Computed values

We ran r²SCAN-D4//ωB97X-D3(BJ) on the gas-phase dissociative ionization e⁻ + SnBr2 → SnBr⁺ + Br + 2 e⁻ (remark: not checked against measurements) and found that its minimum energy thermochemically required for the reaction at 0 K is 10.58 eV.

When one Pd atom adsorbed on bare β-Mo$_2$N-type tetragonal W$_2$N(001) (unreacted with the surface) is calculated with RPBE (remark: the same calculation in r2SCAN+rVV10 missed its lab check; the surface is metastable, as it has a lower form), the atomic binding energy to the surface, referenced to the atom in vacuum (positive if bound) is 3.70 eV.

When hexagonal wurtzite ZnO with 4.17% anion-site S doping (stress-free, Zn48O46S2 cell) is calculated with r²SCAN+rVV10 (remark: not checked against measurements), the electromechanical coupling coefficient k_t² is 8.2 %.

We ran PBE0-D3(BJ)//ωB97X-D3(BJ) on the gas-phase dissociative electron attachment e⁻ + Hf(MeCp)2Me → Hf(MeCp)2⁻ + CH3 (remark: not checked against measurements) and found that its minimum energy thermochemically required for the reaction at 0 K is 2.87 eV.

We ran transition-state theory on HSE06-D3(BJ)//r²SCAN+rVV10 on the reaction O-H* + MoCl5 → O-MoCl4* + HCl at a full inhibitor layer of 1,3-dimethylimidazol-2-ylidene (bound by IMe + H* → C5H9N2*; 0.7 per nm²) on non-crystalline SiO$_2$ with 4.1 surface OH groups per square nanometer (1.45 nm² cell, gas at 10 Pa) (remark: not checked against measurements; one patch of a glass that a learned potential made; the slab has a lower form; with estimated vibrations) and found that its Arrhenius activation energy for reaction from the adsorbed state (400 °C) is 2.02 eV, its common logarithm of the forward reaction rate coefficient (per second, from the adsorbed state) at 400 °C is -1.9, its log10 of the rate constant of the reverse reaction in s⁻¹ at 400 °C is 9.5 and its log10 of the reactive uptake coefficient at 400 °C is -2.6.

We ran DFT (PBEsol) on the band of the Ge-H stretch of GeH bonded to three Si (one mode per cell) at the reacting site before the step H* + H* → H2(g) (at the two atoms of one dimer (Si-H and Ge-H)) on otherwise clean Si(001)-(2×1) surface (2.4 nm² cell) (remark: not checked against measurements; rough, from few k-points) and found that its in-plane infrared intensity I$_x$ + I$_y$ per cell is 24 km/mol.

When the F–N complex (F$_{\mathrm{O}}$–N$_{\mathrm{O}}$) in bixbyite In$_2$O$_3$ [#206] (charge +1, spin 1/2, about C1 symmetry, nucleus: In with 5 O at 2.09 to 2.21 Å and 1 N at 2.54 Å, 2.54 Å from the atom with the most spin) is calculated with r²SCAN on HSE06 geometries (remark: the sign means little, as η is near 1), the NQCC of ¹¹⁵In is -115 MHz.

We ran r²SCAN+rVV10 on NbCl5 adsorbed on bare RuAl(110) (coverage 1.00 per nm², reacted: split into NbCl3 (on Al and Ru) and 2 × Cl (on Al and Ru), 2 Nb-Cl bonds opened) (remark: this method missed its lab check; other products may be lower) and found that its reactive adsorption energy relative to the gas-phase molecule (negative = exothermic) is -4.78 eV.

When the gas-phase dissociation Hnacnac → CH3NHCCHC(CH3)NCH3 + CH3 (parent molecule: N,N'-dimethyl-2,4-pentanediimine (enamine)) is calculated with B2GP-PLYP-D3(BJ)//ωB97X-D3(BJ) (remark: not checked against measurements), the bond dissociation energy (BDE) at 0 K is 4.23 eV.

When a freestanding 1.78 nm (110) film of Mo [#229] (8 atomic layers, with 7.1 F atoms/nm² adsorbed in an ordered layer on the top face, 300 K, current along [1-1-1]) is calculated with DFT (r2SCAN) (remark: not checked against measurements), the ballistic-limit G/W (chemical potential shift Δμ = -0.2 eV) is 23.8 G₀/nm, the ballistic-limit G/W (chemical potential shift Δμ = -0.1 eV) is 24.0 G₀/nm, the ballistic-limit G/W (chemical potential shift Δμ = +0.1 eV) is 23.5 G₀/nm and the ballistic-limit G/W (chemical potential shift Δμ = +0.2 eV) is 25.0 G₀/nm.

When the coincidence interface of B20 CoSi(001) with bcc Ta(110) (matched at 6:15 surface cells, rotated by 1°, Ta strained by 2.7% and -3.2%) is calculated with DFT (PBEsol) (remark: the same calculation in r2SCAN missed its lab check; an idealized interface; the interface was relaxed in a higher electronic state; its electronic or magnetic state is unsure), the W$_{adh}$ is 4.11 J/m2.

We ran HSE06 on r²SCAN geometries on an extra Al atom in amorphous Y2O3 (mean over cells' lowest sites) (remark: not checked against measurements; a learned potential made the glass; charge or spin leaves the guest in some cells; a charge between them is left out, as it didn't stay on the guest) and found that its ε(+3/+1) − E$_v$ is 4.12 eV.

We ran rev-vdW-DF2 on CH3CH2CH adsorbed on Si-terminated PtSi(011) (axes b < a < c) (remark: this method missed its lab check) and found that its formation energy with CH$_4$(g) and H$_2$(g) as reference states is 2.02 eV.

When the Mo/o-Hf$_{0.5}$Zr$_{0.5}$O$_2$/Mo stack in short circuit ((001)-oriented Pca2_1 film, (110)-oriented metal) (8 cation planes thick, ordered alloy, at -2% biaxial strain, bcc Mo strained to fit the film, abrupt single-domain model, polarization counted from cubic fluorite) is calculated with r²SCAN+rVV10 (remark: not checked against measurements), the electric field across the film thickness (negative when opposing the polarisation) is 0.5 MV/cm.

When a Mn-for-Ga substitution (Mn$_{\mathrm{Ga}}$) in beta-Ga$_2$O$_3$ [#12] (charge +1, spin 3/2, on the Ga site with 6 O at a mean 2.00 Å, about Cs symmetry, nucleus: Mn with 6 O at 1.87 to 1.97 Å, part of the defect and with the most spin) is calculated with DD-PBE0 on HSE06 geometries (remark: not checked against measurements), the ⁵⁵Mn quadrupole coupling constant C$_Q$ is 8.88 MHz.

When a freestanding (111)-oriented film of cubic HfO$_2$ (P-43m, 8 cation layers thick) (bare, held to its symmetry) is calculated with LDA on r²SCAN+rVV10 geometries (remark: not checked against measurements), the relative energy of the parent bulk polymorph, referenced to bulk monoclinic P21/c is 127.7 meV per cation.